* a-SiO2/a-HfO2 heterostructure with a ternary oxide interlayer of 75 cation% Al and 25 cation% Be: r²SCAN (remark: a learned potential made the glass) threshold shift 0.067 V, added thickness 1.76 Å, energy per cation from its crystalline oxide 0.456 eV
* a-SiO2/a-HfO2 heterostructure with a ternary oxide interlayer of 75 cation% Al and 25 cation% Mg: r²SCAN (remark: a learned potential made the glass) threshold shift 0.029 V, added thickness 1.82 Å, energy per cation from its crystalline oxide 0.307 eV
* a-SiO2/a-HfO2 heterostructure with a ternary oxide interlayer of 75 cation% Zr and 25 cation% Bi: r²SCAN (remark: a learned potential made the glass) threshold shift -0.337 V, added thickness 2.79 Å, energy per cation from its crystalline oxide 0.157 eV
* a-SiO2/a-HfO2 heterostructure with a ternary oxide interlayer of 75 cation% Sr and 25 cation% Te: r²SCAN (remark: a learned potential made the glass) threshold shift -1.18 V, added thickness 2.79 Å, energy per cation from its crystalline oxide -0.964 eV
* a-SiO2/a-HfO2 heterostructure with a ternary oxide interlayer of 75 cation% Al and 25 cation% Gd: r²SCAN (remark: a learned potential made the glass) threshold shift -0.094 V, added thickness 2.14 Å, energy per cation from its crystalline oxide 0.272 eV